Relaxed structures from a DFT study of the etch step (*NH)2(*O)SiF + HF(g) + NH3(g) → (*NH)2SiF2 + *OH + NH3(g) (HF breaking the Si-O back bond, with NH3 as the proton's relay) on amorphous Si2N2O with 1.7 NH2, 3.4 OH and 3.4 NH per nm²

They can include metastable forms, forms that only their symmetry keeps from distorting, and reference structures, such as a clean host or a free molecule. Many lattices were held, and may come from another functional. Learned potentials proposed many of the starting structures, and made any amorphous part.

A slab (2 F, 24 H, 38 N, 17 O and 35 Si atoms), relaxed in r2SCAN+rVV10 with the first 43 atoms held:
116
Lattice="10.922 0 0 0.0679 10.7905 0 0 0 27.5" pbc="T T F"
H 0.708 9.594 6
H 10.115 7.177 6.79
N 0.896 10.101 6.853
H 7.609 5.787 6.981
H 4.85 7.588 7.139
H 3.106 3.447 7.18
H 0.412 4.178 7.151
H 6.426 8.573 7.28
H 3.903 5.499 7.486
H 7.761 3.693 7.649
O 9.733 1.228 7.785
H 4.053 0.94 7.923
N 7.094 8.241 7.956
Si 10.594 10.637 7.956
N 2.712 3.195 8.079
Si 4.576 6.609 8.206
Si 7.427 6.565 8.23
Si 10.137 7.73 8.165
N 9.49 9.339 8.226
N 7.232 0.273 8.261
Si 1.631 9.395 8.302
H 3.095 9.39 8.338
N 7.762 3.069 8.437
Si 1.142 3.917 8.402
H 6.286 0.528 8.525
Si 8.35 1.501 8.583
N 0.922 7.84 8.628
Si 3.59 1.934 8.909
Si 7.85 9.495 8.861
N 6.018 6.035 9.082
N 8.939 6.819 9.06
N 0.775 10.541 9.269
N 3.588 7.161 9.469
O 0.424 2.97 9.571
N 1.164 5.246 9.554
Si 1.85 6.815 9.665
O 4.874 2.335 9.835
O 2.588 1.441 10.069
Si 8.107 3.356 10.133
N 8.503 1.684 10.305
N 9.365 4.446 10.44
Si 9.002 6.091 10.548
Si 0.161 4.258 10.594
Si 1.457 0.44 10.612
N 7.645 9.658 10.615
Si 6.161 5.463 10.726
N 6.689 3.828 10.954
Si 3.85 7.21 11.179
Si 7.761 0.538 11.255
Si 5.571 2.557 11.282
O 10.335 6.616 11.288
O 2.437 10.028 11.286
N 7.516 6.316 11.374
N 2.116 7.244 11.36
O 4.801 5.916 11.498
N 0.423 1.046 11.879
N 6.263 1.105 11.968
Si 1.801 8.77 12.091
N 0.133 9.102 12.1
O 4.566 3.343 12.237
O 4.381 8.403 12.152
N 0.414 4.035 12.337
Si 7.947 9.224 12.335
N 8.796 10.734 12.533
Si 10.405 7.636 12.561
Si 10.461 10.621 12.68
Si 0.825 2.423 12.863
Si 7.969 6.427 13.019
N 8.807 7.919 12.97
H 2.819 5.412 13.116
N 2.436 2.249 13.308
N 6.629 9.364 13.445
Si 5.913 0.209 13.475
Si 3.661 3.411 13.554
Si 10.695 5.073 13.724
N 8.94 5.164 13.731
N 0.349 6.718 13.701
N 2.301 8.644 13.745
Si 3.968 8.994 13.687
N 4.299 10.702 13.798
O 3.218 4.937 13.857
O 10.888 2.172 14.255
N 6.842 6.477 14.276
O 10.716 10.507 14.308
Si 3.239 1.187 14.426
O 6.592 1.068 14.698
Si 6.436 8.119 14.718
N 4.353 2.493 14.828
Si 1.325 7.653 14.793
O 6.722 3.784 14.894
Si 7.685 5.086 14.98
N 4.751 8.186 14.959
Si 0.33 0.912 15.235
N 0.346 4.567 15.261
H 4.296 7.324 15.253
Si 5.969 2.418 15.382
H 10.772 9.174 15.394
N 2.008 0.717 15.519
H 10.908 3.661 15.538
O 0.401 8.506 15.834
N 2.177 6.637 15.887
O 7.329 8.544 16.019
H 2.222 0.05 16.252
Si 1.497 5.155 16.353
H 7.699 7.803 16.514
N 8.228 5.309 16.573
H 9.548 0.861 16.666
O 10.499 1.015 16.661
F 2.607 4.069 16.675
H 9.188 5.595 16.721
H 2.456 7.179 16.702
N 6.222 2.244 17.06
H 7.961 4.618 17.262
H 6.256 1.299 17.418
H 5.689 2.826 17.691
F 0.793 5.322 17.778

A slab (2 F, 24 H, 38 N, 17 O and 35 Si atoms), relaxed in r2SCAN+rVV10 with the first 43 atoms held:
116
Lattice="10.922 0 0 0.0679 10.7905 0 0 0 27.5" pbc="T T F"
H 0.708 9.594 6
H 10.115 7.177 6.79
N 0.896 10.101 6.853
H 7.609 5.787 6.981
H 4.85 7.588 7.139
H 3.106 3.447 7.18
H 0.412 4.178 7.151
H 6.426 8.573 7.28
H 3.903 5.499 7.486
H 7.761 3.693 7.649
O 9.733 1.228 7.785
H 4.053 0.94 7.923
N 7.094 8.241 7.956
Si 10.594 10.637 7.956
N 2.712 3.195 8.079
Si 4.576 6.609 8.206
Si 7.427 6.565 8.23
Si 10.137 7.73 8.165
N 9.49 9.339 8.226
N 7.232 0.273 8.261
Si 1.631 9.395 8.302
H 3.095 9.39 8.338
N 7.762 3.069 8.437
Si 1.142 3.917 8.402
H 6.286 0.528 8.525
Si 8.35 1.501 8.583
N 0.922 7.84 8.628
Si 3.59 1.934 8.909
Si 7.85 9.495 8.861
N 6.018 6.035 9.082
N 8.939 6.819 9.06
N 0.775 10.541 9.269
N 3.588 7.161 9.469
O 0.424 2.97 9.571
N 1.164 5.246 9.554
Si 1.85 6.815 9.665
O 4.874 2.335 9.835
O 2.588 1.441 10.069
Si 8.107 3.356 10.133
N 8.503 1.684 10.305
N 9.365 4.446 10.44
Si 9.002 6.091 10.548
Si 0.161 4.258 10.594
Si 1.464 0.434 10.614
N 7.659 9.665 10.611
Si 6.161 5.459 10.72
N 6.69 3.826 10.952
Si 3.831 7.162 11.193
Si 7.774 0.542 11.26
Si 5.572 2.558 11.283
O 10.331 6.618 11.292
N 2.097 7.242 11.349
O 2.446 10.02 11.283
N 7.512 6.319 11.372
O 4.799 5.883 11.485
N 0.461 1.038 11.912
N 6.273 1.107 11.967
Si 1.804 8.759 12.076
N 0.138 9.102 12.109
O 4.38 8.366 12.151
O 4.58 3.306 12.272
N 0.39 4.024 12.342
Si 7.957 9.224 12.314
N 8.811 10.733 12.538
Si 10.401 7.638 12.562
Si 10.476 10.616 12.704
Si 0.844 2.434 12.882
Si 7.964 6.43 13.016
N 8.803 7.923 12.968
Si 5.902 0.199 13.445
N 2.446 2.322 13.389
N 6.619 9.361 13.397
Si 3.724 3.441 13.618
Si 10.666 5.067 13.708
N 8.918 5.163 13.719
N 0.319 6.715 13.715
N 2.313 8.62 13.733
Si 3.974 8.984 13.666
O 3.493 5.01 13.839
N 4.289 10.696 13.777
O 10.887 2.137 14.259
N 6.846 6.496 14.292
O 10.711 10.468 14.342
Si 3.251 1.19 14.44
H 3.085 5.416 14.635
O 6.591 0.99 14.717
Si 6.451 8.143 14.688
O 6.796 3.72 14.826
Si 1.358 7.61 14.759
N 4.395 2.456 14.877
Si 7.661 5.089 14.981
N 4.762 8.191 14.96
H 4.394 7.261 15.133
Si 0.34 0.887 15.244
N 0.302 4.524 15.242
Si 6.032 2.387 15.377
N 2.018 0.674 15.514
H 10.912 3.585 15.458
H 10.87 9.115 15.494
N 2.209 6.464 15.763
O 0.535 8.451 15.89
O 7.383 8.565 15.967
H 7.556 9.51 16.035
H 2.293 10.719 16.17
Si 1.275 5.191 16.435
H 2.772 6.935 16.469
N 8.054 5.288 16.609
O 10.516 1.03 16.675
H 9.554 1.081 16.672
H 8.545 6.123 16.901
N 6.409 2.275 17.04
F 2.268 4.102 17.021
H 8.329 4.489 17.162
H 6.103 1.448 17.536
H 6.211 3.089 17.608
F 0.456 5.661 17.709

A slab (2 F, 27 H, 39 N, 17 O and 35 Si atoms), relaxed in r2SCAN+rVV10 with the first 43 atoms held:
120
Lattice="10.922 0 0 0.0679 10.7905 0 0 0 27.5" pbc="T T F"
H 0.708 9.594 6
H 10.115 7.177 6.79
N 0.896 10.101 6.853
H 7.609 5.787 6.981
H 4.85 7.588 7.139
H 3.106 3.447 7.18
H 0.412 4.178 7.151
H 6.426 8.573 7.28
H 3.903 5.499 7.486
H 7.761 3.693 7.649
O 9.733 1.228 7.785
H 4.053 0.94 7.923
N 7.094 8.241 7.956
Si 10.594 10.637 7.956
N 2.712 3.195 8.079
Si 4.576 6.609 8.206
Si 7.427 6.565 8.23
Si 10.137 7.73 8.165
N 9.49 9.339 8.226
N 7.232 0.273 8.261
Si 1.631 9.395 8.302
H 3.095 9.39 8.338
N 7.762 3.069 8.437
Si 1.142 3.917 8.402
H 6.286 0.528 8.525
Si 8.35 1.501 8.583
N 0.922 7.84 8.628
Si 3.59 1.934 8.909
Si 7.85 9.495 8.861
N 6.018 6.035 9.082
N 8.939 6.819 9.06
N 0.775 10.541 9.269
N 3.588 7.161 9.469
O 0.424 2.97 9.571
N 1.164 5.246 9.554
Si 1.85 6.815 9.665
O 4.874 2.335 9.835
O 2.588 1.441 10.069
Si 8.107 3.356 10.133
N 8.503 1.684 10.305
N 9.365 4.446 10.44
Si 9.002 6.091 10.548
Si 0.161 4.258 10.594
Si 1.455 0.441 10.61
N 7.655 9.658 10.608
Si 6.164 5.467 10.73
N 6.688 3.829 10.955
Si 3.833 7.171 11.187
Si 7.771 0.538 11.256
Si 5.564 2.572 11.286
O 10.337 6.61 11.289
N 2.102 7.254 11.347
O 2.45 10.032 11.27
N 7.523 6.308 11.395
O 4.795 5.887 11.497
N 0.429 1.038 11.888
N 6.264 1.112 11.96
O 4.397 8.36 12.146
Si 1.804 8.778 12.067
N 0.135 9.107 12.089
O 4.583 3.379 12.28
N 0.416 4.02 12.323
Si 7.969 9.204 12.307
N 8.801 10.723 12.534
Si 10.425 7.635 12.558
Si 10.47 10.615 12.702
Si 0.821 2.415 12.873
Si 8.004 6.407 13.041
N 8.825 7.911 12.976
N 2.445 2.23 13.317
Si 5.918 0.17 13.425
N 6.632 9.329 13.39
Si 3.676 3.363 13.592
Si 10.733 5.064 13.716
N 0.366 6.732 13.706
N 2.316 8.666 13.715
Si 3.986 8.969 13.657
N 4.311 10.673 13.741
N 8.978 5.151 13.767
O 3.2 4.809 14.139
O 10.888 2.152 14.261
N 6.872 6.462 14.306
O 10.72 10.479 14.327
Si 3.239 1.119 14.398
O 6.628 0.976 14.681
Si 6.46 8.114 14.689
N 4.392 2.396 14.824
O 6.815 3.698 14.837
Si 1.374 7.674 14.774
Si 7.703 5.068 15.016
N 4.785 8.225 14.969
N 0.615 4.551 15.148
Si 0.314 0.901 15.266
Si 6.02 2.362 15.277
Si 2.225 5.026 15.446
H 4.27 7.45 15.387
N 2.017 0.66 15.485
H 10.84 9.143 15.52
H 0.292 3.707 15.598
N 2.358 6.681 15.783
O 0.518 8.483 15.901
H 7.787 9.429 15.903
O 7.379 8.559 15.976
H 2.283 10.77 16.211
N 8.082 5.223 16.644
O 10.547 0.971 16.694
F 2.758 4.197 16.691
H 4.924 9.784 16.738
H 2.158 6.906 16.754
H 9.753 1.546 16.922
N 6.242 2.173 17.025
H 8.534 6.071 16.957
H 8.438 4.389 17.113
H 7.387 2.26 17.228
H 5.868 1.235 17.316
F 8.645 2.483 17.303
H 5.771 2.894 17.567
N 5.253 10.29 17.562
H 6.012 9.716 17.919
H 4.509 10.25 18.253

A slab (1 F, 23 H, 38 N, 17 O and 35 Si atoms), relaxed in r2SCAN+rVV10 with the first 43 atoms held:
114
Lattice="10.922 0 0 0.0679 10.7905 0 0 0 27.5" pbc="T T F"
H 0.708 9.594 6
H 10.115 7.177 6.79
N 0.896 10.101 6.853
H 7.609 5.787 6.981
H 4.85 7.588 7.139
H 3.106 3.447 7.18
H 0.412 4.178 7.151
H 6.426 8.573 7.28
H 3.903 5.499 7.486
H 7.761 3.693 7.649
O 9.733 1.228 7.785
H 4.053 0.94 7.923
N 7.094 8.241 7.956
Si 10.594 10.637 7.956
N 2.712 3.195 8.079
Si 4.576 6.609 8.206
Si 7.427 6.565 8.23
Si 10.137 7.73 8.165
N 9.49 9.339 8.226
N 7.232 0.273 8.261
Si 1.631 9.395 8.302
H 3.095 9.39 8.338
N 7.762 3.069 8.437
Si 1.142 3.917 8.402
H 6.286 0.528 8.525
Si 8.35 1.501 8.583
N 0.922 7.84 8.628
Si 3.59 1.934 8.909
Si 7.85 9.495 8.861
N 6.018 6.035 9.082
N 8.939 6.819 9.06
N 0.775 10.541 9.269
N 3.588 7.161 9.469
O 0.424 2.97 9.571
N 1.164 5.246 9.554
Si 1.85 6.815 9.665
O 4.874 2.335 9.835
O 2.588 1.441 10.069
Si 8.107 3.356 10.133
N 8.503 1.684 10.305
N 9.365 4.446 10.44
Si 9.002 6.091 10.548
Si 0.161 4.258 10.594
Si 1.459 0.439 10.608
N 7.651 9.661 10.61
Si 6.164 5.467 10.73
N 6.687 3.829 10.954
Si 3.832 7.173 11.186
Si 7.764 0.541 11.259
Si 5.562 2.573 11.292
O 10.338 6.607 11.289
N 2.101 7.252 11.347
O 2.452 10.031 11.264
N 7.525 6.309 11.392
O 4.798 5.892 11.499
N 0.437 1.039 11.889
N 6.266 1.118 11.977
O 4.387 8.369 12.139
Si 1.806 8.779 12.063
N 0.136 9.108 12.077
O 4.577 3.383 12.277
N 0.422 4.021 12.321
Si 7.959 9.208 12.314
N 8.798 10.727 12.535
Si 10.425 7.639 12.551
Si 10.465 10.614 12.683
Si 0.838 2.42 12.867
Si 8.01 6.412 13.036
N 8.827 7.915 12.97
N 2.453 2.238 13.337
Si 5.915 0.171 13.447
N 6.625 9.326 13.397
Si 3.701 3.361 13.612
Si 10.739 5.07 13.71
N 0.364 6.738 13.704
N 2.307 8.675 13.714
Si 3.982 8.971 13.656
N 4.303 10.673 13.74
N 8.983 5.153 13.761
O 3.223 4.81 14.154
O 10.9 2.149 14.258
N 6.874 6.453 14.294
O 10.713 10.472 14.315
Si 3.255 1.126 14.411
O 6.616 0.945 14.726
Si 6.445 8.095 14.691
N 4.414 2.384 14.832
O 6.809 3.68 14.794
Si 1.37 7.68 14.771
N 4.776 8.209 14.949
Si 7.685 5.043 14.981
N 0.623 4.555 15.141
Si 0.341 0.881 15.226
Si 6.044 2.349 15.354
Si 2.234 5.033 15.446
H 4.251 7.464 15.405
N 2.021 0.662 15.505
H 0.338 3.675 15.543
H 10.783 9.097 15.514
N 2.351 6.689 15.782
O 0.506 8.486 15.899
O 7.391 8.484 15.973
H 7.431 9.427 16.163
H 2.284 10.724 16.184
H 9.558 1.057 16.649
N 8.063 5.195 16.617
O 10.52 1.004 16.661
F 2.744 4.206 16.701
H 2.165 6.916 16.755
H 8.562 6.011 16.942
N 6.386 2.272 17.028
H 8.268 4.374 17.167
H 6.084 1.443 17.524
H 6.136 3.086 17.577

A slab (2 F, 27 H, 39 N, 17 O and 35 Si atoms), relaxed in r2SCAN+rVV10 with the first 43 atoms held:
120
Lattice="10.922 0 0 0.0679 10.7905 0 0 0 27.5" pbc="T T F"
H 0.708 9.594 6
H 10.115 7.177 6.79
N 0.896 10.101 6.853
H 7.609 5.787 6.981
H 4.85 7.588 7.139
H 3.106 3.447 7.18
H 0.412 4.178 7.151
H 6.426 8.573 7.28
H 3.903 5.499 7.486
H 7.761 3.693 7.649
O 9.733 1.228 7.785
H 4.053 0.94 7.923
N 7.094 8.241 7.956
Si 10.594 10.637 7.956
N 2.712 3.195 8.079
Si 4.576 6.609 8.206
Si 7.427 6.565 8.23
Si 10.137 7.73 8.165
N 9.49 9.339 8.226
N 7.232 0.273 8.261
Si 1.631 9.395 8.302
H 3.095 9.39 8.338
N 7.762 3.069 8.437
Si 1.142 3.917 8.402
H 6.286 0.528 8.525
Si 8.35 1.501 8.583
N 0.922 7.84 8.628
Si 3.59 1.934 8.909
Si 7.85 9.495 8.861
N 6.018 6.035 9.082
N 8.939 6.819 9.06
N 0.775 10.541 9.269
N 3.588 7.161 9.469
O 0.424 2.97 9.571
N 1.164 5.246 9.554
Si 1.85 6.815 9.665
O 4.874 2.335 9.835
O 2.588 1.441 10.069
Si 8.107 3.356 10.133
N 8.503 1.684 10.305
N 9.365 4.446 10.44
Si 9.002 6.091 10.548
Si 0.161 4.258 10.594
Si 1.455 0.441 10.61
N 7.658 9.656 10.609
Si 6.164 5.468 10.73
N 6.688 3.83 10.955
Si 3.832 7.174 11.188
Si 7.771 0.537 11.257
Si 5.563 2.572 11.288
O 10.335 6.617 11.286
N 2.102 7.257 11.347
O 2.45 10.034 11.272
N 7.524 6.313 11.393
O 4.796 5.89 11.499
N 0.428 1.037 11.887
N 6.264 1.109 11.961
Si 1.807 8.78 12.071
N 0.138 9.108 12.102
O 4.393 8.361 12.151
O 4.583 3.381 12.282
N 0.419 4.021 12.32
Si 7.968 9.203 12.31
N 8.8 10.722 12.537
Si 10.429 7.634 12.56
Si 10.469 10.619 12.705
Si 0.823 2.416 12.868
Si 8.008 6.407 13.037
N 8.83 7.913 12.987
N 2.446 2.227 13.312
Si 5.92 0.167 13.433
N 6.632 9.323 13.395
Si 3.673 3.364 13.593
Si 10.734 5.059 13.713
N 0.372 6.722 13.698
N 2.316 8.663 13.719
Si 3.985 8.968 13.667
N 4.312 10.672 13.748
N 8.98 5.151 13.761
O 3.194 4.808 14.144
O 10.881 2.163 14.251
N 6.876 6.462 14.299
O 10.717 10.496 14.336
Si 3.239 1.121 14.399
O 6.626 0.985 14.678
Si 6.444 8.107 14.693
N 4.388 2.399 14.828
O 6.809 3.702 14.811
Si 1.37 7.667 14.77
Si 7.703 5.064 15.007
N 4.779 8.216 14.976
N 0.61 4.548 15.15
Si 0.31 0.927 15.271
Si 6.019 2.369 15.269
H 4.259 7.446 15.395
H 10.914 9.214 15.433
N 2.012 0.677 15.488
Si 2.218 5.022 15.451
H 0.272 3.72 15.618
N 2.343 6.678 15.791
O 0.481 8.488 15.862
H 8.19 8.898 15.865
O 7.294 8.58 16.022
H 2.209 0.035 16.248
N 8.083 5.195 16.636
O 10.548 1.005 16.698
F 2.754 4.198 16.698
H 2.138 6.903 16.761
H 9.752 1.586 16.931
N 6.248 2.214 17.022
H 8.543 6.032 16.965
H 8.44 4.348 17.086
H 7.362 2.299 17.223
H 5.893 1.27 17.348
F 8.676 2.519 17.3
H 6.212 9.788 17.277
H 4.615 9.996 17.297
H 5.775 2.946 17.547
N 5.477 10.363 17.691
H 5.455 10.151 18.683

A slab (1 F, 23 H, 38 N, 17 O and 35 Si atoms), relaxed in r2SCAN+rVV10 with the first 43 atoms held:
114
Lattice="10.922 0 0 0.0679 10.7905 0 0 0 27.5" pbc="T T F"
H 0.708 9.594 6
H 10.115 7.177 6.79
N 0.896 10.101 6.853
H 7.609 5.787 6.981
H 4.85 7.588 7.139
H 3.106 3.447 7.18
H 0.412 4.178 7.151
H 6.426 8.573 7.28
H 3.903 5.499 7.486
H 7.761 3.693 7.649
O 9.733 1.228 7.785
H 4.053 0.94 7.923
N 7.094 8.241 7.956
Si 10.594 10.637 7.956
N 2.712 3.195 8.079
Si 4.576 6.609 8.206
Si 7.427 6.565 8.23
Si 10.137 7.73 8.165
N 9.49 9.339 8.226
N 7.232 0.273 8.261
Si 1.631 9.395 8.302
H 3.095 9.39 8.338
N 7.762 3.069 8.437
Si 1.142 3.917 8.402
H 6.286 0.528 8.525
Si 8.35 1.501 8.583
N 0.922 7.84 8.628
Si 3.59 1.934 8.909
Si 7.85 9.495 8.861
N 6.018 6.035 9.082
N 8.939 6.819 9.06
N 0.775 10.541 9.269
N 3.588 7.161 9.469
O 0.424 2.97 9.571
N 1.164 5.246 9.554
Si 1.85 6.815 9.665
O 4.874 2.335 9.835
O 2.588 1.441 10.069
Si 8.107 3.356 10.133
N 8.503 1.684 10.305
N 9.365 4.446 10.44
Si 9.002 6.091 10.548
Si 0.161 4.258 10.594
Si 1.459 0.439 10.607
N 7.654 9.656 10.61
Si 6.165 5.468 10.732
N 6.687 3.829 10.955
Si 3.834 7.176 11.187
Si 7.762 0.537 11.254
Si 5.562 2.57 11.293
O 10.339 6.612 11.282
N 2.103 7.255 11.347
O 2.455 10.034 11.266
N 7.525 6.313 11.396
O 4.798 5.893 11.501
N 0.435 1.039 11.885
N 6.261 1.107 11.964
O 4.388 8.372 12.142
Si 1.813 8.782 12.066
N 0.142 9.109 12.085
O 4.581 3.377 12.286
N 0.428 4.018 12.317
Si 7.959 9.207 12.319
Si 10.432 7.637 12.547
N 8.798 10.726 12.531
Si 10.464 10.616 12.68
Si 0.841 2.417 12.861
Si 8.012 6.418 13.04
N 8.837 7.919 12.98
N 2.453 2.229 13.332
N 6.631 9.323 13.41
Si 5.926 0.174 13.453
Si 3.695 3.358 13.615
N 8.99 5.149 13.745
Si 10.745 5.063 13.699
N 0.374 6.727 13.691
N 2.313 8.675 13.718
Si 3.991 8.97 13.664
N 4.312 10.674 13.757
O 3.207 4.806 14.154
O 10.896 2.157 14.251
N 6.909 6.465 14.323
O 10.709 10.485 14.317
Si 3.253 1.124 14.42
O 6.636 1 14.683
Si 6.446 8.106 14.725
O 6.73 3.731 14.791
Si 1.37 7.673 14.763
N 4.392 2.391 14.851
Si 7.712 5.019 14.973
N 4.776 8.2 14.955
N 0.611 4.558 15.146
Si 0.334 0.899 15.228
Si 6.028 2.361 15.348
H 4.252 7.454 15.408
H 10.863 9.18 15.415
N 2.011 0.671 15.511
Si 2.225 5.03 15.45
H 0.316 3.683 15.553
N 2.337 6.686 15.786
O 0.459 8.482 15.854
H 8.187 8.384 16.106
O 7.246 8.578 16.072
H 2.277 10.763 16.22
N 8.231 5.031 16.574
H 9.547 1.027 16.651
O 10.51 1.013 16.66
F 2.735 4.209 16.709
H 2.173 6.924 16.759
H 9.05 5.538 16.871
N 6.376 2.242 17.019
H 8.039 4.226 17.155
H 6.349 1.306 17.403
H 5.894 2.872 17.648

A slab (2 F, 27 H, 39 N, 17 O and 35 Si atoms), relaxed in r2SCAN+rVV10 with the first 43 atoms held:
120
Lattice="10.922 0 0 0.0679 10.7905 0 0 0 27.5" pbc="T T F"
H 0.708 9.594 6
H 10.115 7.177 6.79
N 0.896 10.101 6.853
H 7.609 5.787 6.981
H 4.85 7.588 7.139
H 3.106 3.447 7.18
H 0.412 4.178 7.151
H 6.426 8.573 7.28
H 3.903 5.499 7.486
H 7.761 3.693 7.649
O 9.733 1.228 7.785
H 4.053 0.94 7.923
N 7.094 8.241 7.956
Si 10.594 10.637 7.956
N 2.712 3.195 8.079
Si 4.576 6.609 8.206
Si 7.427 6.565 8.23
Si 10.137 7.73 8.165
N 9.49 9.339 8.226
N 7.232 0.273 8.261
Si 1.631 9.395 8.302
H 3.095 9.39 8.338
N 7.762 3.069 8.437
Si 1.142 3.917 8.402
H 6.286 0.528 8.525
Si 8.35 1.501 8.583
N 0.922 7.84 8.628
Si 3.59 1.934 8.909
Si 7.85 9.495 8.861
N 6.018 6.035 9.082
N 8.939 6.819 9.06
N 0.775 10.541 9.269
N 3.588 7.161 9.469
O 0.424 2.97 9.571
N 1.164 5.246 9.554
Si 1.85 6.815 9.665
O 4.874 2.335 9.835
O 2.588 1.441 10.069
Si 8.107 3.356 10.133
N 8.503 1.684 10.305
N 9.365 4.446 10.44
Si 9.002 6.091 10.548
Si 0.161 4.258 10.594
Si 1.454 0.443 10.61
N 7.655 9.657 10.615
Si 6.161 5.465 10.728
N 6.687 3.828 10.956
Si 3.833 7.18 11.187
Si 7.771 0.537 11.259
Si 5.564 2.567 11.291
O 10.338 6.612 11.285
N 2.102 7.26 11.347
O 2.449 10.036 11.269
N 7.521 6.31 11.384
O 4.796 5.895 11.499
N 0.429 1.041 11.888
N 6.266 1.108 11.969
O 4.394 8.377 12.139
Si 1.801 8.784 12.066
N 0.132 9.113 12.092
O 4.592 3.38 12.292
N 0.43 4.021 12.317
Si 7.967 9.21 12.328
N 8.8 10.728 12.541
Si 10.424 7.639 12.552
Si 10.469 10.622 12.709
Si 0.83 2.415 12.869
Si 8.005 6.405 13.022
N 8.825 7.907 12.974
N 2.452 2.233 13.319
N 6.641 9.327 13.431
Si 5.928 0.174 13.452
Si 3.68 3.368 13.602
N 8.99 5.144 13.73
Si 10.748 5.066 13.696
N 0.369 6.734 13.696
N 2.309 8.679 13.715
Si 3.982 8.978 13.656
N 4.317 10.68 13.757
O 3.199 4.815 14.144
O 10.891 2.166 14.256
N 6.881 6.438 14.29
O 10.728 10.493 14.333
Si 3.241 1.125 14.41
O 6.631 1.01 14.688
Si 6.438 8.079 14.697
N 4.387 2.409 14.846
Si 1.363 7.686 14.767
O 6.804 3.731 14.934
N 4.769 8.199 14.944
Si 7.75 5.062 14.994
N 0.607 4.565 15.149
Si 0.311 0.92 15.27
Si 6.011 2.369 15.317
Si 2.219 5.038 15.445
H 4.233 7.457 15.391
N 2.014 0.674 15.495
H 10.804 9.142 15.513
H 0.305 3.696 15.565
N 2.343 6.694 15.783
O 0.476 8.471 15.888
O 7.309 8.488 16.033
H 2.283 10.788 16.224
H 7.688 7.734 16.504
N 8.302 5.295 16.581
O 10.549 1.034 16.697
F 2.749 4.217 16.698
H 9.162 5.83 16.652
H 2.141 6.919 16.753
H 9.749 1.592 16.924
N 6.237 2.179 17.061
H 8.432 4.421 17.101
H 7.376 2.327 17.265
H 6.318 9.721 17.276
H 5.971 1.21 17.401
F 8.631 2.56 17.36
H 5.717 2.862 17.607
N 5.836 10.322 17.949
H 4.915 9.922 18.093
H 6.337 10.229 18.827

A slab (1 F, 23 H, 38 N, 17 O and 35 Si atoms), relaxed in r2SCAN+rVV10 with the first 43 atoms held:
114
Lattice="10.922 0 0 0.0679 10.7905 0 0 0 27.5" pbc="T T F"
H 0.708 9.594 6
H 10.115 7.177 6.79
N 0.896 10.101 6.853
H 7.609 5.787 6.981
H 4.85 7.588 7.139
H 3.106 3.447 7.18
H 0.412 4.178 7.151
H 6.426 8.573 7.28
H 3.903 5.499 7.486
H 7.761 3.693 7.649
O 9.733 1.228 7.785
H 4.053 0.94 7.923
N 7.094 8.241 7.956
Si 10.594 10.637 7.956
N 2.712 3.195 8.079
Si 4.576 6.609 8.206
Si 7.427 6.565 8.23
Si 10.137 7.73 8.165
N 9.49 9.339 8.226
N 7.232 0.273 8.261
Si 1.631 9.395 8.302
H 3.095 9.39 8.338
N 7.762 3.069 8.437
Si 1.142 3.917 8.402
H 6.286 0.528 8.525
Si 8.35 1.501 8.583
N 0.922 7.84 8.628
Si 3.59 1.934 8.909
Si 7.85 9.495 8.861
N 6.018 6.035 9.082
N 8.939 6.819 9.06
N 0.775 10.541 9.269
N 3.588 7.161 9.469
O 0.424 2.97 9.571
N 1.164 5.246 9.554
Si 1.85 6.815 9.665
O 4.874 2.335 9.835
O 2.588 1.441 10.069
Si 8.107 3.356 10.133
N 8.503 1.684 10.305
N 9.365 4.446 10.44
Si 9.002 6.091 10.548
Si 0.161 4.258 10.594
Si 1.459 0.44 10.606
N 7.649 9.659 10.614
Si 6.163 5.466 10.729
N 6.687 3.829 10.956
Si 3.835 7.179 11.187
Si 7.761 0.54 11.256
Si 5.561 2.57 11.293
O 10.34 6.603 11.288
N 2.103 7.255 11.348
O 2.453 10.035 11.266
N 7.523 6.311 11.387
O 4.798 5.895 11.5
N 0.432 1.041 11.882
N 6.263 1.113 11.973
O 4.39 8.377 12.139
Si 1.807 8.782 12.062
N 0.136 9.107 12.064
O 4.58 3.381 12.284
N 0.422 4.018 12.322
Si 7.958 9.215 12.327
Si 10.424 7.641 12.545
N 8.799 10.732 12.533
Si 10.466 10.613 12.672
Si 0.837 2.413 12.866
Si 8 6.419 13.029
N 8.827 7.916 12.969
N 2.451 2.23 13.33
N 6.639 9.339 13.432
Si 5.928 0.188 13.466
Si 3.691 3.361 13.61
Si 10.74 5.072 13.698
N 8.982 5.155 13.748
N 0.362 6.739 13.7
N 2.307 8.682 13.714
Si 3.986 8.978 13.659
N 4.313 10.681 13.759
O 3.198 4.809 14.144
O 10.904 2.142 14.263
N 6.872 6.453 14.289
O 10.729 10.462 14.298
Si 3.252 1.13 14.421
O 6.632 1.016 14.699
Si 6.447 8.101 14.714
N 4.39 2.402 14.848
Si 1.367 7.685 14.765
O 6.736 3.748 14.882
N 4.773 8.204 14.946
Si 7.707 5.049 14.973
N 0.6 4.563 15.149
Si 0.337 0.866 15.226
Si 6.014 2.365 15.382
Si 2.219 5.035 15.442
H 4.246 7.458 15.396
N 2.017 0.67 15.516
H 0.34 3.654 15.503
H 10.768 9.093 15.51
N 2.341 6.69 15.779
O 0.484 8.473 15.893
O 7.346 8.525 16.016
H 2.291 10.766 16.226
H 7.714 7.779 16.505
H 9.542 0.856 16.635
N 8.264 5.233 16.568
O 10.5 0.954 16.653
F 2.734 4.211 16.698
H 9.217 5.546 16.7
H 2.164 6.921 16.752
N 6.309 2.219 17.059
H 8.036 4.505 17.232
H 6.296 1.28 17.436
H 5.804 2.835 17.683
